First-principles data

La3 Pb13 Rh4 (space group Pm-3n) was studied in r²SCAN, where its ΔEf equals -0.44 eV/atom.
Au5 Ga1 Pd4 (space group C2/m) was studied in r²SCAN, where its Pd–Ga nearest-neighbor distance equals 2.59 Å, its Pd–Au nearest-neighbor distance equals 2.73 Å and its first-neighbor distance r(Au–Au) equals 2.79 Å.
Within r²SCAN, Ni2 P2 Y1 (space group I4/mmm) (remark: metallic, and in good metals electrons carry most of the heat) is found to have a Wiedemann–Franz electronic thermal conductivity at 300 K of 41 W m-1 K-1, a B/G ratio of 1.70, a longitudinal sound velocity of 6.59 km s⁻¹, a shear-wave speed cs of 3.79 km s⁻¹, an average acoustic velocity of 4.20 km s⁻¹, a θD of 520 K and an amorphous limit of the lattice thermal conductivity of 1.4 W m-1 K-1.
C12H21BrO3 (space group P-1) was studied in r2SCAN+rVV10, where its effective mass of holes at 6° to the b-axis equals 9.5 m_0, its valence-band hole effective mass at an angle of 17° to a equals 31 m_0 and its mh* (7° from c*) equals 46 m_0.
In1 Mg2 O6 Ta1 (space group R3) was studied in r²SCAN, where its bulk modulus B0 equals 169 GPa.
Within r2SCAN+U, Br2 Cl4 Np1 Tl2 (space group C2/m) is found to have a μ0M of 0.12 T.
Rh2 Si4 Y3 (space group C2/m) was studied in r²SCAN, where its shear modulus μ equals 64.7 GPa, its elastic modulus (E) equals 164 GPa, its Poisson's ratio ν equals 0.26, its crystal density equals 5.77 g/cm^3, its B equals 115 GPa and its AU equals 0.66.
Cu3 Ga2 Mg2 (space group C2/m) was studied in r²SCAN, where its unscreened Drude ħω_p equals 5.97 eV, its minimum Drude plasma frequency over polarization directions equals 4.52 eV, its lowest plasmon frequency equals 13.98 eV, its Q_LSP (−ε′/ε″) at 633 nm equals 0.44, its opaque-surface solar absorptance α_sol equals 30 % and its visible light transmittance of a 10 nm film equals 17 %.
Au1 Rh1 Ti2 (space group P4/mmm) was studied in r²SCAN, where its R at λ = 450 nm equals 50 %, its R at λ = 550 nm equals 52 %, its R at λ = 633 nm equals 56 % and its R at λ = 650 nm equals 57 %.
Ir1 Mn1 Y1 (space group Imma) was studied in r²SCAN, where its spectral position of the reflectivity minimum equals 490 nm and its reflectivity at the dip wavelength equals 47 %.
Nb2 Rh1 Ti8 (space group C2/m) was studied in r²SCAN, where its Ti 3d projected DOS at the Fermi level (states/eV per Ti atom) equals 0.99, its Nb 4d projected DOS at the Fermi level (states/eV per Nb atom) equals 0.69 and its Rh 4d projected DOS at the Fermi level (states/eV per Rh atom) equals 0.19.
Within r²SCAN, Co1 Sn3 Y1 (space group I4mm) is found to have a spectral position of the reflectivity minimum of 460 nm and a reflectivity at the dip wavelength of 50 %.
Fe5 Sn1 (space group C2/m) was studied in r²SCAN, where its DOS at EF with SOC equals 0.48 per eV per atom.
Within r2SCAN+rVV10, Nb1 Rh1 S4 (space group Pmn2_1) is found to have a CB effective mass mn* within the layers of 1.0 m_0, an electron density-of-states effective mass of 1.9 m_0, a CB effective density of states at 300 K of 6.5e+19 per cm³, a gap to the next-higher conduction band of 0.00 eV, an effective hole mass of 2.2 m_0 and an in-plane mh* of 1.6 m_0.
O8 Rb2 Si3 Zn1 (space group P1) was studied in r²SCAN, where its Si–O nearest-neighbor distance equals 1.58 Å, its Zn–O nearest-neighbor distance equals 1.93 Å and its Rb–O nearest-neighbor distance equals 2.74 Å.
Within r²SCAN, O4 Pa1 Sr2 (space group Pbam) is found to have a magnetic moment of 0.00 μB/atom.